Cs8Au3Br4F (space group R-3m) | r²SCAN+rVV10 | theoretical band gap with spin-orbit coupling 3.23 eV
LaInSn2 (space group P4/mmm) | DFT-r2SCAN | theoretical band gap with spin-orbit coupling 0.00 eV
monoclinic Mg2HfNbN4 (space group #10) | DFT-r2SCAN | theoretical band gap with spin-orbit coupling 0.00 eV
Pd6Bi (space group R-3m) | DFT-r2SCAN | theoretical band gap with spin-orbit coupling 0.00 eV
cubic YbPb3 (space group #221) | DFT-r2SCAN | theoretical band gap with spin-orbit coupling 0.00 eV [experiment: band gap = 0 eV (L1_2, a metal, no gap)]
monoclinic Ba2Rh2Sn3 (space group #12) | DFT-r2SCAN | theoretical band gap with spin-orbit coupling 0.00 eV
SmPtAs (space group P63/mmc) | DFT-r2SCAN (remark: 4f levels left out) | theoretical band gap with spin-orbit coupling 0.00 eV
orthorhombic LaTa4N6 (space group #63) | DFT-r2SCAN | theoretical band gap with spin-orbit coupling 0.00 eV